Calculated properties

At the PBEsol, from the optical spectrum level, CaAuZnP2 (P3m1) (wavelength: 633, thickness: 10) shows a conduction-electron plasma energy of 3.58 eV.
According to r2SCAN meta-GGA, HgZnF4 (P2/c) has a net magnetization of 0.00 μB/atom.
According to r2SCAN meta-GGA, Pd3V2S8 (Pbam) has a net magnetization of 0.00 μB/atom.
According to r2SCAN meta-GGA, RuP (Pnma) has a net magnetization of 0.00 μB/atom.
According to PBEsol with the coupling to phonons, LaMgZn (P-62m) has a γ of 9.62 mJ/(mol K²).
At the DFT (PBEsol) level, LiGaS2 (I-42d) shows a calculated density of 2.97 g/cm³. As measured, LiGaS2 (Pna21) has a density of 2.94 g/cm³ (calculated X-ray density).
At the r2SCAN, of the electrons alone, at long wavelengths level, HgCd2S3 (P3m1) shows a Δn of 0.613 and a real part of the refractive index of 2.518.
At the r2SCAN meta-GGA level, CoNi3Be4 (Im-3m) shows a net magnetization of 0.00 μB/atom.